compound & space group & case & theory & stiffness matrix element C33 [GPa] & stiffness matrix element C44 [GPa] & ν$_{VRH}$ & longitudinal sound speed in the polycrystalline material [km/s] & transverse acoustic velocity v$_{T}$ in polycrystalline form [km/s] & elastic Debye temperature θ$_{D}$ [K] \\
\hline
Al$_{3}$P$_{2}$As & I$\bar{4}$m2 & with the lattice vectors of Ga$_{3}$P$_{2}$As & LDA & 132.2 & 58.89 & 0.293 & 7.200 & 3.893 & 473.4 \\
Cu$_{2}$ScGaO$_{4}$ & P$\bar{3}$m1 & - & PBE & 397.7 & 25.34 & 0.341 & 6.300 & 3.098 & 449.6 \\